Calculated properties

r2SCAN run on Re3OsN in No. 187 finished: bulk modulus B_0 = 417 GPa
r2SCAN run on Ni2Al2Si in No. 156 finished: bulk modulus B_0 = 162 GPa
PBEsol run on NiPd6Te in Fm-3m finished: bulk modulus B_0 = 181 GPa
r2SCAN+U run on In3WO6 in No. 148 finished: bulk modulus B_0 = 184 GPa
r2SCAN run on Y6Co13Cu5 in No. 166 finished: bulk modulus B_0 = 122 GPa
PBEsol run on Mn2Al in No. 227 finished: bulk modulus B_0 = 220 GPa
r2SCAN+U run on NaNiMn12Fe3W6O36 in No. 1 finished: bulk modulus B_0 = 126 GPa
r2SCAN run on Li2B3O2N2F in No. 36 finished: bulk modulus B_0 = 192 GPa
r2SCAN run on MnNb15O11 in No. 123 finished: bulk modulus B_0 = 215 GPa
r2SCAN run on Magnéli phase V7O13 finished: bulk modulus B_0 = 204 GPa
r2SCAN+U run on Ni2MnFeH2Te2O12 in P21 finished: bulk modulus B_0 = 153 GPa
r2SCAN run on AgSnF5·H2O in No. 7 finished: bulk modulus B_0 = 20 GPa
r2SCAN run on CoRu4Rh3 in No. 187 finished: bulk modulus B_0 = 295 GPa
r2SCAN run on V5CrGa3N3 in No. 156 finished: bulk modulus B_0 = 145 GPa
r2SCAN run on TiTaB4 in Immm finished: bulk modulus B_0 = 291 GPa
PBEsol run on MnHfTi4N5 in No. 129 finished: bulk modulus B_0 = 289 GPa
r2SCAN+U+rVV10 run on Ni18O17(OH)2 in R-3m finished: bulk modulus B_0 = 179 GPa
r2SCAN+rVV10 run on Rb3TlAt4 in No. 166 finished: bulk modulus B_0 = 13 GPa
r2SCAN run on Cr4Co4Ga3 in No. 139 finished: bulk modulus B_0 = 159 GPa
r2SCAN run on Mn2NiAl3 in P-3m1 finished: bulk modulus B_0 = 125 GPa
r2SCAN run on B3O3N in No. 8 finished: bulk modulus B_0 = 73 GPa
r2SCAN run on Li2NbO3 in No. 167 finished: bulk modulus B_0 = 153 GPa
r2SCAN+rVV10 run on BiCd2Mn2InTe4 in No. 44 finished: bulk modulus B_0 = 41 GPa
r2SCAN run on orthorhombic LaTiO3 in No. 62 finished: bulk modulus B_0 = 170 GPa